First-principles data

EuGe2-type CaSi<sub>2</sub>, (11-20) facet, 3.9 Å slab; GGA-PBE; work function: 4.17 eV